First-principles data

intermetallic Zr$_{2}$Co$_{2}$Ga (space group Immm)
functional: r2SCAN
density of states at the Fermi energy: 0.67 per eV per atom

BaPd$_{6}$Sb$_{4}$ (barium palladium antimonide) (space group P$\bar{6}$m2)
functional: r2SCAN
density of states at the Fermi energy: 0.42 per eV per atom

Sc5P4O (space group I4)
functional: r2SCAN
density of states at the Fermi energy: 0.20 per eV per atom

Gd$_{3}$Ni$_{6}$Si$_{2}$ (gadolinium nickel silicide) (space group Im$\bar{3}$m)
functional: r2SCAN
density of states at the Fermi energy: 0.32 per eV per atom

Mn$_{2}$TiGe (manganese titanium germanide) (space group Fm$\bar{3}$m)
functional: r2SCAN
density of states at the Fermi energy: 0.56 per eV per atom

Ag6AuIn (space group P4/mmm)
functional: r2SCAN
density of states at the Fermi energy: 0.26 per eV per atom

Nb6NiRh (space group Pm-3)
functional: r2SCAN
density of states at the Fermi energy: 0.76 per eV per atom

intermetallic ZnGaAl (space group I4mm)
functional: r2SCAN
density of states at the Fermi energy: 0.33 per eV per atom

intermetallic CoRh$_{6}$Pt (space group C2/m)
functional: r2SCAN
density of states at the Fermi energy: 1.23 per eV per atom

intermetallic Zr$_{3}$Nb$_{2}$Ga$_{3}$ (space group P6$_{3}$/mcm)
functional: r2SCAN
density of states at the Fermi energy: 0.45 per eV per atom

intermetallic ZnInGa (space group F$\bar{4}$3m)
functional: r2SCAN
density of states at the Fermi energy: 0.34 per eV per atom

Sr2AgBi (space group P4/mmm)
functional: r2SCAN+rVV10
density of states at the Fermi energy: 0.30 per eV per atom

intermetallic La$_{2}$Pt$_{3}$Ga (space group Fmmm)
functional: r2SCAN
density of states at the Fermi energy: 0.55 per eV per atom

Eu4Cd2TlPb (space group P4/mmm)
functional: r2SCAN
density of states at the Fermi energy: 0.57 per eV per atom

Ag$_{3}$SbTe$_{4}$ (space group Pmn2$_{1}$)
functional: r2SCAN+rVV10
density of states at the Fermi energy: 0.029 per eV per atom

intermetallic VCr$_{3}$ (space group Cmcm)
functional: r2SCAN
density of states at the Fermi energy: 0.57 per eV per atom

Co$_{2}$PdTe$_{3}$ (cobalt palladium telluride) (space group P2$_{1}$/m)
functional: r2SCAN+rVV10
density of states at the Fermi energy: 0.52 per eV per atom

LuPt$_{2}$Si$_{2}$ (lutetium platinum silicide) (space group I4/mmm)
functional: r2SCAN
density of states at the Fermi energy: 0.52 per eV per atom

intermetallic SrCaAgIn (space group F$\bar{4}$3m)
functional: r2SCAN
density of states at the Fermi energy: 0.69 per eV per atom

intermetallic Y$_{6}$NiPd (space group Pmc2$_{1}$)
functional: r2SCAN
density of states at the Fermi energy: 0.82 per eV per atom

intermetallic Ca$_{2}$AuGa$_{7}$ (space group P4mm)
functional: r2SCAN
density of states at the Fermi energy: 0.21 per eV per atom

NbPd2Pt (space group I4/mmm)
functional: r2SCAN
density of states at the Fermi energy: 0.49 per eV per atom

La$_{2}$AgSnSe$_{5}$ (lanthanum silver tin selenide) (space group Cmc2$_{1}$)
functional: r2SCAN+rVV10
density of states at the Fermi energy: 0.34 per eV per atom

Ce3Nd4PmN8 (space group R-3m)
functional: r2SCAN
density of states at the Fermi energy: 0.49 per eV per atom

intermetallic HfNiPtIn (space group F$\bar{4}$3m)
functional: r2SCAN
density of states at the Fermi energy: 0.58 per eV per atom

intermetallic Y$_{3}$Fe$_{2}$Sn$_{4}$ (space group P$\bar{1}$)
functional: r2SCAN
density of states at the Fermi energy: 0.38 per eV per atom

intermetallic ScZrPd$_{6}$ (space group P4/mmm)
functional: r2SCAN
density of states at the Fermi energy: 0.21 per eV per atom

intermetallic CoNi$_{2}$Pt$_{6}$ (space group Fmmm)
functional: r2SCAN
density of states at the Fermi energy: 0.77 per eV per atom

Ce$_{3}$NS$_{3}$ (space group Pnma)
functional: r2SCAN
density of states at the Fermi energy: 0.34 per eV per atom

CaCu4Au (space group F-43m)
functional: r2SCAN
density of states at the Fermi energy: 0.45 per eV per atom

intermetallic BaSr$_{4}$Pd$_{2}$ (space group Ima2)
functional: r2SCAN
density of states at the Fermi energy: 0.62 per eV per atom

Sr3Pt8In (space group R3m)
functional: r2SCAN
density of states at the Fermi energy: 0.37 per eV per atom